Computed values

r²SCAN+rVV10//rev-vdW-DF2 run on Ru(acac)3 adsorbed on the Ru(10-15) surface, acac: acetylacetonate (remark: the same calculation in rev-vdW-DF2 missed its lab check) finished: adsorption energy (negative if bound) = -6.42 eV, formation energy (against Ru(s), CH4(g), H2O(g) and H2(g)) = 12.49 eV
HSE06 run on germanium-I, V_Ge–Ga_Ge complex, total spin moment of 1 μB in the -2 charge state and 0 μB in the -3 charge state (remark: less sure for a partly filled level; depends on the cell's size; such energies were too low in their lab check) finished: vertical emission energy if radiative (electron capture at charge -2) = 0.17 eV, vertical photoionization energy (electron release from charge -3) = 0.27 eV, vertical emission energy if radiative (hole capture at charge -3) = 0.53 eV, vertical photoionization energy (hole release from charge -2) = 0.62 eV
RPBE ΔSCF on r²SCAN+rVV10 geometries run on bare Ta(110), O atom (in CO; bonded to C, and to 3 Ta of the surface) of the adsorbed product of the step Ru(dmbd)(CO)3 → Ru(dmbd)(CO)2* + CO* (dmbd = 2,3-dimethylbutadiene), coverage 0.81 per nm² (remark: its lab check passed, but had no case like this; the product may have lower forms) finished: core-level O 1s binding energy (from the Fermi level, calibrated to one measured line) = 532.28 eV
RPBE run on cluster of 4 Ir atoms on Co(0001), lowest-energy flat-lying configuration finished: shortest Ir-Ir distance within the cluster = 2.48 Å, shortest distance to a surface Co atom = 2.44 Å, net Bader charge on the cluster = -1.01 e, net Hirshfeld spin moment on the cluster = 3.4 μB, adhesion energy against the free cluster frozen in this shape (positive if bound) = 9.54 eV
r2SCAN run on amorphous In-Ga-Zn-O (In:Ga:Zn = 5:1:6), Ga atom (neighbours O at 1.81, 1.84 and 1.85 Å; nearest metal In at 2.83 Å; 1.6 Å from the defect) at an O vacancy (charge +1; the missing O was bonded to 2 In and 1 Ga; nearest metals Ga at 1.6 Å, In at 2.0 Å, Zn at 3.2 Å, Zn at 3.3 Å and In at 3.3 Å) (remark: a learned potential made the glass; this form is never the stable one in HSE06) finished: net s spin on the atom (in its PAW sphere) = 0.035 electrons, net p spin on the atom (in its PAW sphere) = 0.077 electrons, net d spin on the atom (in its PAW sphere) = 0.016 electrons
r²SCAN molecular dynamics run on fluorinated MgO(111), with 13.1 bridging F per nm², recoil ejection of MgF from the surface, kick along the outward normal to the group MgF as a whole with ligands that it shared with its neighbours, which has 3 Mg-O, 2 Mg-F and 2 F-Mg bonds to the surface and whose Mg lies 0.96 Å below the highest atom, 0.91 nm² cell at 0 K, one trajectory after a recoil of 14.01 eV finished: rise of the MgF (at 56 fs) = 3.51 Å, rise of the MgF (at 68.31 fs) = 4.06 Å, rise of the MgF (at 80.33 fs) = 4.52 Å, rise of the MgF (at 95.18 fs) = 5.01 Å, rise of the MgF (at 113.89 fs) = 5.52 Å
DD-PBE0 run on O at an interstitial site in amorphous In-Ga oxide (In:Ga = 2:1 at. ratio), at a site where it rests at charge 0 as a peroxide ion, with O bonded to Ga at 2.03 Å, In at 2.17 Å, In at 2.58 Å, and O bonded to Ga at 2.13 Å, In at 2.23 Å, Fermi level at the conduction band minimum, against ½O2 (remark: a learned potential made the glass; not checked against measurements, and a related check on crystals missed; a single hole may be bound too weakly; one site in one model) finished: formation energy (charge -1) = 0.62 eV
rev-vdW-DF2 run on CH2NCH2* dissociation to CH2N* + CH2* on Si-terminated WSi2(112) (tetragonal phase) (remark: this method missed its lab check; the surface itself rearranges) finished: activation barrier from the adsorbed reactant = 1.83 eV
HSE06 ΔSCF on r²SCAN geometries run on amorphous In-Ga-Zn oxide (In:Ga:Zn = 10:1:1), O atom (neighbours Zn at 1.92 Å (which has 4 O), In at 2.07 Å (6 O), In at 2.11 Å (6 O)), defect-free, quenched sample 3 (remark: not checked against measurements; a learned potential made the glass) finished: core-level O 1s binding-energy shift (relative to its element's mean in the defect-free film) = -0.57 eV
HSE06 on r²SCAN geometries run on amorphous In-Ga-Zn-O (In:Ga:Zn = 3:2:1), O atom (neighbours Ga at 1.87 Å (which has 3 O), Zn at 1.91 Å (4 O), Zn at 1.98 Å (4 O), In at 2.44 Å (6 O); 3.86 Å from the defect) at an O vacancy (charge +1; the missing O was bonded to 1 In and 2 Ga; nearest metals In at 2.1 Å, Ga at 2.2 Å, Ga at 2.4 Å, Ga at 3.2 Å and In at 3.8 Å) (remark: not checked against measurements; a learned potential made the glass; this form is never the stable one in HSE06) finished: isotropic ¹⁷O hyperfine coupling = -39.2 MHz, principal ¹⁷O hyperfine value (smallest in size) = -29.8 MHz, principal ¹⁷O hyperfine value (middle in size) = -30.3 MHz, principal ¹⁷O hyperfine value (largest in size) = -57.6 MHz
PBE0-D3(BJ)//ωB97X-D3(BJ) run on gas-phase dissociation WOCl4(OMe2) → WCl4(OMe2) + O (remark: not checked against measurements) finished: bond dissociation energy at 0 K = 5.81 eV
r²SCAN with semicore states run on low-density amorphous InGaZnO4 (5.53 g/cm³), Zn atom (bonded to 4 O at 1.91 to 2.05 Å), pristine, quenched model 1 (remark: such values missed their lab check; a learned potential made the glass) finished: quadrupole coupling C_Q of ⁶⁷Zn = 17.5 MHz